crystal & symmetry & system & functional & remark & result \\
\hline
gaseous Rh(CO)4 & - & name: tetracarbonylrhodium & binary-encounter-Bethe (BEB) theory on G0W0 levels//ωB97X-D3(BJ) & not checked against measurements & electron-impact TICS at 50 eV 16.0 Å²; electron-impact TICS at 70 eV 17.6 Å²; electron-impact TICS at 100 eV 17.9 Å²; electron-impact TICS at 200 eV 15.2 Å²; electron-impact TICS at 500 eV 9.42 Å²; electron-impact TICS at 1000 eV 5.85 Å² \\
reaction Mo(CH3NCH2)(N(CH3)2)* → Mo(N(CH3)2)* + CH3NCH2* on Si-terminated Mo3Si(110) precovered with 14.8 Si per nm² & - & 1.35 nm² surface supercell & optB88-vdW//rev-vdW-DF2 & this method puts whole depositions too far uphill; the surface itself rearranges; the layer has a lower arrangement that the search missed & reaction energy E$_{rxn}$, non-interacting separate adsorbates -1.01 eV \\
Si–N scission by 2 HF(aq) in the Si(CH$_{3}$)(NH$_{2}$)$_{2}$-NHSiH$_{3}$ cluster representing SiCN & - & 3 extra explicit H2O, [preassociated etchant] = 1 M, associative mechanism & PBE0-D3(BJ)/SMD//B3LYP-D4 & this method missed its lab check; probably overstates the barrier, as another protonated group would leave first; ωB97M-V's Si-N barriers are far below those from measured etch rates & overall free-energy barrier ΔG‡ (25 °C, largest climb from the reactants or any earlier minimum) 42.3 kJ/mol; lg(k/s⁻¹) per bond from Eyring theory at 25 °C and c(preassociated etchant) = 1 mol/L 5.4 \\
bare tetragonal SrTiO3(001), TiO2-ended & - & ordered monolayer of the alcohol C12H26O (R-OH → RO* + H*, R = dodecyl, H* on a surface anion), coverage 4.95 molecules nm⁻², 3 per surface cell & optB88-vdW on rev-vdW-DF2 geometries & this kind of calculation missed its lab check; such changes were mostly too negative; protons moved, so the layer isn't quite the equation's product & ΔWF upon coating (vacuum-level offset, band bending not included) -1.17 eV \\
Mn(CF3)(CO)4 → Mn(CO)4 + CF3 (gas phase) & - & - & PBE0-D3(BJ)//ωB97X-D3(BJ) & not checked against measurements; a ground state's spin is unsure & bond dissociation energy at 0 K 2.44 eV \\
the reactant complex of the gas-phase ligand exchange ScBr3 + SiCl(CH3)3 → ScBr2Cl + SiBr(CH3)3 & - & singlet & PW6B95-D3(BJ)//ωB97X-D3(BJ) & not checked against measurements & ΔH_298 with respect to the isolated reactants -98.1 kJ/mol \\
hydroxylated α-Al2O3(0001), with 15.3 bridging OH per nm² & - & band of the bend of OH bonded to two Al (mixed with the bend of OH bonded to two Al and Hf; the 2nd highest in wavenumber of 3 such; 5 modes per cell) at the reacting site before the step O-H* + (O)2HfCl2* → (O)3HfCl* + HCl (earlier: HfCl4 binds at O-H and loses Cl as HCl, then the grafted group loses Cl as HCl to another O-H), 1.4 nm² cell & rev-vdW-DF2 & not checked against measurements & I$_{IR}$ per cell (E ⊥ surface) 190 km/mol \\
amorphous In-Zn oxide (In:Zn = 5:1) & - & Zn atom (bonded to 5 O; 3.95 Å from the defect) at interstitial H (charge -1; as a hydroxyl; nearest metals Zn at 2.5 Å, Zn at 2.7 Å, In at 2.8 Å, In at 2.8 Å and In at 2.9 Å) & LAK on r²SCAN geometries & such values missed their lab check; a learned potential made the glass; it may ionize in a larger cell; metals trap two of the electrons, and in HSE06 such forms are almost never as stable as charge +1 & QCC C_Q for Zn-67 11.6 MHz \\
CH adsorbed on Al/Cu-terminated θ-CuAl$_{2}$(101) & - & - & rev-vdW-DF2 & - & d(C_ads–Al_surf), shortest 1.96 Å; d(C_ads–Cu_surf), shortest 2.28 Å; adsorbate C–H bond length 1.11 Å \\
ceria (CeO2) & Fm-3m & Ni on Ce's site & r²SCAN with HSE06 band edges & such peaks were too low in GaN; this method missed its lab check on levels & emission maximum assuming radiative hole capture by a center of charge -2 1.28 eV \\
wurtzite ZnO & P63mc & C on O's site, net spin 1 μB at charge +3 and 0 μB at charge +2, in a metastable form at charge +3 & DD-r²SCAN + one-dimensional multiphonon theory with HSE06 coupling & one charge is never the lowest (negative U); the repulsion is overstated; such values missed their lab check badly, and real capture can be far faster & σ$_{p}$(T = 300 K) for direct multiphonon capture of a hole at a defect of charge +2 4.3e-21 cm² \\
Y-substituted Pbca Hf$_{0.5}$Zr$_{0.5}$O$_{2}$ (antipolar orthorhombic), Y/(all cations) = 12.5%, compensating O vacancy site fraction = 3.12% & - & lattice-matched to the polar phase's (111) plane under -2% biaxial strain, own minimum-energy orientation, cation disorder from a single Hf$_{14}$Zr$_{14}$Y$_{4}$O$_{62}$ SQS & PBEsol & not checked against measurements & film energy relative to the polar orthorhombic phase (Pca2_1) film 6.9 meV per formula unit \\
initially bare Ge(100), with buckled dimers (p(2×2)), then modified (added O: 6.3 per nm²) & - & recoil ejection of GeO from the surface, kick along the outward normal to the group GeO as a whole with ligands that it shared with its neighbours, which has 1 Ge-O and 1 O-Ge bonds to the surface and whose Ge is outermost, 1.28 nm² cell at 0 K & r²SCAN & - & germanium–oxygen bond length to the surface before the kick 1.80 Å; oxygen–germanium bond length to the surface before the kick 1.78 Å; pre-kick Ge-O bond length in the group 1.81 Å; initial net Bader charge of the group 0.03 e; avg. Bader charge (bonded O neighbors, pre-kick) -1.19 e \\
wurtzite AlN & P6$_{3}$mc, #186 & Hf–N complex (Hf$_{\mathrm{Al}}$–N$_{\mathrm{i}}$), charge +1, C1 but nearly Cs symmetry, local vibrational mode: the only one, mainly a stretch of N-N & r²SCAN & the structure changed as it relaxed & ω$_{harm}$ 1294 cm⁻¹; harmonic frequency ω with nitrogen-15 substituted for the defect's nitrogen-14 atom 1274 cm⁻¹; harmonic wavenumber ν̃ with one nitrogen-14 atom 1.36 Å from the defect's nitrogen replaced by nitrogen-15 1273 cm⁻¹ \\
hydroxylated ($\bar{1}$11) surface of monoclinic HfO$_{2}$ with 2.3 terminal OH/nm² and 2.3 bridging OH/nm² & - & band of the bend of OH bonded to two Hf (the 5th highest in wavenumber of 6 such; one mode per cell) at the reacting site after the step O-H* + TaCl5 → O-TaCl4* + HCl, 1.3 nm² supercell & rev-vdW-DF2 & not checked against measurements; the product may have lower forms; less sure, as it couples to atoms that were held & I$_{IR}$ per cell (E ⊥ surface) 49 km/mol \\
MgZn7Se8 & F-43m & Sc on Mg's site, an ordered alloy & HSE06 & a further charge may be stable; this method missed its lab check & highest stable charge state 1 e; lowest stable defect charge state 0.00 e \\
HfS2 (P-3m1) with As on 5.56% of the S sites (1.7×10²¹ cm⁻³) & - & bulk layered crystal, periodic array of neutral dopants, at the undoped r2SCAN+rVV10 lattice, site symmetry 3m & r²SCAN+rVV10 & not checked against measurements & mean bond distance between the arsenic atom and its first neighbours 2.663 Å; As displacement from the substitutional site 0.20 Å; average first-nearest-neighbor (1NN) distance at the host site prior to substitution 2.539 Å \\
As$_{2}$Se$_{3}$ in non-crystalline form & - & reaction As-Se + HF → As-F + H-Se of one molecule with one As-Se bond, mean value for 3 representative bonds & r²SCAN+rVV10 & barely checked against measurements; a learned potential made the glass; probably about 0.2 eV too low, to judge by coupled cluster on molecules; at some sites a higher saddle may lie on the way & energy of the activated complex relative to the free gas and the bare glass 0.97 eV; transition-state energy above the molecule's lowest state beside the bond 1.37 eV \\
ζ-Nb$_{2}$O$_{5}$ & - & Nb-site Sr (Sr$_{\mathrm{Nb}}$), under the most favourable growth conditions for the dopant, Δμ_Sr = -6.87 eV and Δμ_Nb = -7.36 eV relative to the elemental phases & r²SCAN with HSE06 band edges & not checked against measurements & formation energy in the +3 charge state with the Fermi level at the valence band maximum 1.40 eV; formation energy in the +2 charge state with the Fermi level at the valence band maximum 2.61 eV; formation energy in the +1 charge state with the Fermi level at the valence band maximum 3.62 eV; formation energy in the 0 charge state with the Fermi level at the valence band maximum 5.19 eV; formation energy in the -1 charge state with the Fermi level at the valence band maximum 6.88 eV; formation energy in the -2 charge state with the Fermi level at the valence band maximum 9.40 eV \\
a-InGaZnO$_{4}$ with 6.9 surface OH sites per nm² & - & gain peak (mostly the O-H stretch of hydrogen-bonded OH bonded to two Zn) in the infrared difference spectrum (after less before, reacting groups only, field normal to the surface, 20 cm-1 line width) of the step O-MoO2Cl* + H2O → O-MoO2(OH)* + HCl (earlier: MoO2Cl2 binds at O-H and loses Cl as HCl), 1.2 nm² supercell & r²SCAN+rVV10 & such values missed their lab check in r2SCAN+rVV10; one small patch, and a learned potential made the glass; the product may have lower forms & harmonic vibrational wavenumber ν̃ 3743 cm⁻¹ \\
amorphous SiO2 with 4.1 OH per nm² & - & reaction O-H* + O-Sn(iPr)(NMe2)2* → (O)2Sn(iPr)(NMe2)* + HNMe2 (later ligand exchange; following O-H* + Sn(iPr)(NMe2)3 → O-Sn(iPr)(NMe2)2* + HNMe2; the grafted Sn is bonded to one O of the surface), 1.45 nm² cell & r²SCAN+rVV10 & not checked against measurements; may be largely strain; one patch of a glass that a learned potential made & ΔE$_{rxn}$ (to separated products) 0.64 eV; ΔE to the adsorbed products (before desorption) -0.23 eV; ΔE$_{des}$ (gaseous product) 0.87 eV \\
N$_{2}$H$_{4}$* dissociation to 2 NH$_{2}$* on the Rh(111) surface covered with 3.0 PF$_{3}$ per nm² & - & 1.01 nm² surface supercell & optB88-vdW//rev-vdW-DF2 & the same calculation in rev-vdW-DF2 missed its lab check on clean surfaces' barriers & activation barrier relative to the adsorbed reactant 0.47 eV; reverse activation energy relative to the separately adsorbed products 1.65 eV; change in apparent activation energy relative to the clean surface, both measured from the gas phase -0.16 eV \\
diamond cubic Si & Fd$\bar{3}$m, #227 & Au–Se complex (Au$_{\mathrm{Si}}$–Se$_{\mathrm{Si}}$), charge +1, spin 1, about C3v symmetry, nucleus: Si with 4 Si at 2.33 to 2.36 Å, 3.74 Å from the atom with the most spin, mean of 3 alike & HSE06 & the ground state is unsure; the isotropic part lacks core polarization & ²⁹Si A-tensor principal component of least magnitude 2.43 MHz; ²⁹Si A-tensor principal component of second-largest magnitude 3.39 MHz; ²⁹Si HF tensor principal value A$_{ii}$ (largest in magnitude) 4.09 MHz \\
clean (111) surface of Cu & - & reaction Cl* + SiH3* → SiH3Cl (ligand's removal by a reducing agent's fragment; following SiH3Cl → SiH3* + Cl*; the grafted Si is bonded to three Cu of the surface), surface cell area 0.88 nm² & r²SCAN+rVV10 & not checked against measurements & energy of reaction to the separated products 1.35 eV; ΔE(ads. products), pre-desorption reaction energy 0.62 eV; energy required to desorb the gaseous product 0.73 eV \\